Computed values

MoCl$_4$ on a tetragonal MoSi$_2$(110) surface terminated by both Mo and Si atoms by r2SCAN+rVV10//rev-vdW-DF2 (remark: the same calculation in rev-vdW-DF2 missed its lab check) => energy of adsorption (negative = exothermic) -5.08 eV, formation energy relative to Mo(s), HCl(g) and H$_2$(g) -5.91 eV